| crystal | space group | case | method | result | lab value |
|---|---|---|---|---|---|
| ilmenite-type MgSnO3 | - | - | DFT (r2SCAN) | unit cell dimension a 5.266 Å; lattice parameter c 14.09 Å; calculated density 5.623 g/cm3; average nearest-neighbor distance 2.040 Å | a = 5.234 Å (rhombohedral) |
| W2Ru4IrPt | C2 | Amm2-type ordering | DFT (r2SCAN) | unit cell dimension a 5.510 Å; length of lattice vector b 9.444 Å; lattice parameter c 4.377 Å; calculated density 16.90 g/cm3; average nearest-neighbor distance 2.678 Å | - |
| In4BAs3Sb2 | Cm | +2% biaxial strain in the (001) plane | DFT (r2SCAN) | unit cell dimension a 14.42 Å; length of lattice vector b 4.316 Å; lattice parameter c 10.40 Å; calculated density 5.551 g/cm3; average nearest-neighbor distance 2.488 Å; minimum first-shell coordination distance d_min of Sb 2.335 Å | - |
| galena (PbS) | Fm-3m | - | DFT (r2SCAN) | unit cell dimension a 5.975 Å; calculated density 7.451 g/cm3; average nearest-neighbor distance 2.987 Å; minimum first-shell coordination distance d_min of S 2.987 Å; maximum first-shell bond length around sulfur 2.987 Å | a = 5.936 Å (halite, 298 K), density 7500 kg/m³, or 7.5 g/cm³ (cubic, 299 K) |